{"formula": "Al2 Dy3 Ni6", "sg": "Im-3m, no. 229", "xc": "r²SCAN", "highest phonon energy [meV]": 43}
{"formula": "LuNi4Cd", "sg": "F-43m", "xc": "r²SCAN", "highest phonon energy [meV]": 39}
{"formula": "Mo1 V1 W1", "sg": "I4mm, no. 107", "xc": "PBEsol+SOC", "highest phonon energy [meV]": 39}
{"formula": "C3 Hf2 Nb1", "sg": "P-3m1, no. 164", "xc": "PBEsol+SOC", "highest phonon energy [meV]": 87}
{"formula": "BaPdSb2", "sg": "Cmcm", "xc": "r²SCAN", "highest phonon energy [meV]": 20}
{"formula": "Ca2 Cu2 Ga1", "sg": "Immm, no. 71", "xc": "r²SCAN", "highest phonon energy [meV]": 28}
{"formula": "KRh2As2", "sg": "I4/mmm", "xc": "r²SCAN", "highest phonon energy [meV]": 35}
{"formula": "Ti7SiN8", "sg": "Fm-3m", "xc": "r²SCAN", "highest phonon energy [meV]": 81}
{"formula": "luzonite-type In₀.₂₅Ga₀.₇₅P", "case": "positive charge carriers (holes)", "xc": "PBEsol on HSE06 bands+SOC", "highest phonon energy [meV]": 47}
{"formula": "Sc1 Sn1 Zn1", "sg": "P6₃/mmc, no. 194", "xc": "r²SCAN", "highest phonon energy [meV]": 30}
{"formula": "Ga3 Ta1", "sg": "I4/mmm, no. 139", "xc": "r²SCAN", "highest phonon energy [meV]": 30}
{"formula": "Y3RhIn5", "sg": "P-62m", "xc": "r²SCAN", "highest phonon energy [meV]": 23}
{"formula": "V2GaC", "sg": "P63/mmc", "xc": "r²SCAN", "highest phonon energy [meV]": 89}
{"formula": "ordered SrSnAs₀.₅P₀.₅", "sg": "P4mm, no. 99", "xc": "r²SCAN", "highest phonon energy [meV]": 42}
{"formula": "Al5 Ba5 Sn1", "sg": "P-6m2, no. 187", "xc": "PBEsol+SOC", "highest phonon energy [meV]": 40}
{"formula": "Ca1 Ga1 N1", "sg": "P4/nmm, no. 129", "xc": "r²SCAN", "highest phonon energy [meV]": 91}